Computed values

Q: What does PW91 give for ordered In0.25Ga0.25Al0.5P (space group P3m1, #156) (P3m1 chemical order, 10% hetero-pairs) (remark: doubtful: it includes the strain energy of another functional's geometry)?
A: The energy relative to the P3m1 ordering with 40% unlike pairs is -0.694 meV/atom.

Task: estimate the PBE+D4 result for Ga2InAlP4 (space group P3m1) (P3m1 order with 10% unlike pairs) (remark: doubtful: it includes the strain energy of another functional's geometry).
Answer: energy relative to the P3m1 ordering with 40% unlike pairs -2.307 meV/atom

Task: estimate the WC result for ordered CdS0.5Se0.25Te0.25 (space group P3m1, #156) (P3m1 chemical order, 10% hetero-pairs) (remark: doubtful: it includes the strain energy of another functional's geometry).
Answer: energy relative to the P3m1 ordering with 40% unlike pairs -2.796 meV/atom

Task: estimate the PET-OMat-S (machine-learned potential) result for ordered Ta0.5Nb0.5SiC2 (space group P3m1, #156) (P3m1 chemical order, 30% hetero-pairs).
Answer: energy relative to the P3m1 ordering with 40% unlike pairs -43.51 meV/atom

Task: estimate the Stillinger-Weber (force field) result for ordered HgS0.5Se0.25Te0.25 (space group P3m1, #156) (P3m1 chemical order, 30% hetero-pairs).
Answer: energy relative to the P3m1 ordering with 40% unlike pairs -0.067 meV/atom

Q: What does DFT (LDA) give for ordered SnSSe0.5Te0.5 (space group P3m1, #156) (P3m1 chemical order, 30% hetero-pairs) (remark: doubtful: it includes the strain energy of another functional's geometry)?
A: The energy relative to the P3m1 ordering with 40% unlike pairs is 1.704 meV/atom.

Q: What does DFT-PBE give for ordered Mg0.5Cd0.25Zn0.25O (space group P3m1, #156) (P3m1 chemical order, 10% hetero-pairs)?
A: The energy relative to the P3m1 ordering with 40% unlike pairs is 5.519 meV/atom.

Task: estimate the DFT-PBE result for In2GaAlN4 (space group P3m1) (P3m1 order with 30% unlike pairs).
Answer: energy relative to the P3m1 ordering with 40% unlike pairs 1.900 meV/atom

Q: What does DFT-PBEsol give for ordered Sc0.5In0.25Ga0.25N (space group P3m1, #156) (P3m1 chemical order, 10% hetero-pairs) (remark: doubtful: it includes the strain energy of another functional's geometry)?
A: The energy relative to the P3m1 ordering with 40% unlike pairs is -11.82 meV/atom.

Q: What does DFT-PBEsol give for ordered Mg0.25Cd0.25Zn0.5O (space group P3m1, #156) (P3m1 chemical order, 20% hetero-pairs)?
A: The energy relative to the P3m1 ordering with 40% unlike pairs is 0.026 meV/atom.

Task: estimate the r²SCAN+D3(BJ)-ATM+SOC result for NbMoSe2S2 (space group P-6m2, #187) (remark: doubtful: it includes the strain energy of another functional's geometry).
Answer: energy relative to the P3m1 ordering with 40% unlike pairs 3.433 meV/atom

Q: What does rSCAN give for ordered In0.5Al0.5YN2 (space group P3m1, #156) (P3m1 chemical order, 10% hetero-pairs) (remark: doubtful: it includes the strain energy of another functional's geometry)?
A: The energy relative to the P3m1 ordering with 40% unlike pairs is -11.10 meV/atom.

Q: What does PW91 give for ordered CdS0.25Se0.5Te0.25 (space group P3m1, #156) (P3m1 chemical order, 10% hetero-pairs) (remark: doubtful: it includes the strain energy of another functional's geometry)?
A: The energy relative to the P3m1 ordering with 40% unlike pairs is -0.383 meV/atom.

Task: estimate the PET-OMAD-S (machine-learned potential) result for TaNb2WC2 (space group P3m1, #156) (P3m1 chemical order, 30% hetero-pairs).
Answer: energy relative to the P3m1 ordering with 40% unlike pairs 1.127 meV/atom